Au2Cu (P-1, triclinic) / r2SCAN meta-GGA / electronic density of states near the Fermi level (within about 0.4 eV): 0.271 states/eV per atom
AsMo3P2 (R32, rhombohedral) / AM05 / electronic density of states near the Fermi level (within about 0.4 eV): 0.442 states/eV per atom